Computed values

hexagonal Sc3Ni2In3 (space group P-62m), (0001) surface, spin-restricted by r²SCAN => γ_surf 1.45 J m-2
monoclinic HfZrCu (space group C2/m), (001) surface by r²SCAN => γ_surf 2.11 J m-2
XeF2 (space group I4/mmm), (310) surface by r²SCAN+rVV10 => γ_surf 0.19 J m-2
orthorhombic zinc monoantimonide, (010) surface by r²SCAN => γ_surf 0.42 J m-2
cubic NiAl2 (space group Fm-3m), (331) surface, spin-restricted by r²SCAN => γ_surf 1.67 J m-2
monoclinic CsSmW2O8 (space group C2/c), (001) surface by r²SCAN+rVV10 => γ_surf 0.84 J m-2
orthorhombic GdAuO3 (space group Pnma), (010) surface by r²SCAN => γ_surf 0.67 J m-2
cubic magnesium chromite (MgCr2O4) (space group Fd-3m), (310) surface by r²SCAN (remark: may be polar) => γ_surf 2.04 J m-2
hexagonal HgCd2 (space group P63/mmc), (11-23) surface by r²SCAN+rVV10 (remark: perhaps lowered by a distortion) => γ_surf 0.67 J m-2
tetragonal aluminum antimonide (AlSb) (space group P42/mnm), (001) surface by r²SCAN+rVV10 => γ_surf 0.64 J m-2
BaPtSi2P (space group I4mm), (105) surface by GGA-PBEsol => γ_surf 0.96 J m-2
BaSrHgSn (space group Amm2), (001) surface by r²SCAN => γ_surf 0.35 J m-2
Fe2Se3S (space group Pc), (001) surface, no spin by r²SCAN+rVV10 (remark: may be polar) => γ_surf 1.41 J m-2
tetragonal CoCu6Ga3 (space group P4/mmm), (105) surface by r²SCAN => γ_surf 1.37 J m-2
Ag2MgGeTe4 (space group Pc), (010) surface by r²SCAN+rVV10 => γ_surf 0.30 J m-2
AlGe8Sb (space group Imm2), (010) surface by r²SCAN+rVV10 => γ_surf 1.14 J m-2
alpha-magnesium sesquicarbide, (110) surface by r²SCAN => γ_surf 0.98 J m-2
scheelite-type strontium chromate, (001) surface, spin-restricted by r²SCAN => γ_surf 0.47 J m-2
tetragonal ScSbTe (space group P4/nmm), (110) surface by r²SCAN+rVV10 => γ_surf 0.63 J m-2
rhombohedral La6IrO12 (space group R-3), (21-31) surface by r²SCAN => γ_surf 0.79 J m-2
tetragonal calcium hydride (CaH2) (space group P42/mnm), (310) surface by r²SCAN => γ_surf 0.49 J m-2
monoclinic LiSbO2 (space group C2/c), (100) surface by r²SCAN+rVV10 => γ_surf 0.20 J m-2
Pt2Si (space group P-62m), (20-21) surface by r²SCAN => γ_surf 1.47 J m-2
monoclinic Ga3N2O2F11 (space group C2/m), (11-1) surface by r²SCAN+rVV10 (remark: may be polar) => γ_surf 0.55 J m-2
rhombohedral Pb6UO12 (space group R3), (01-12) surface by r²SCAN => γ_surf 0.34 J m-2
HgIn2Te4 (space group R3), (10-11) surface by r²SCAN+rVV10 (remark: may be polar) => γ_surf 0.42 J m-2
triclinic Na5Mn2GaF12 (space group P-1), (1-11) surface by r²SCAN+U => γ_surf 0.54 J m-2
trigonal FeCo2Si6 (space group P-3m1), (10-12) surface by r²SCAN => γ_surf 1.75 J m-2
rhombohedral germanium selenide (GeSe) (space group R3m), (01-15) surface by r²SCAN => γ_surf 0.18 J m-2
NdLuSc2O6 (space group Pmc21), (210) surface by r²SCAN => γ_surf 1.55 J m-2
tetragonal LiInSn2 (space group P4/mmm), (111) surface by r²SCAN => γ_surf 0.35 J m-2
monoclinic Ca2SmTaO6 (space group P21), (101) surface by r²SCAN => γ_surf 1.28 J m-2